Calculated properties

PbSiCl6 (P312) / PBEsol+D3 (remark: without LO-TO splitting) / highest optical phonon frequency at Γ 404 cm-1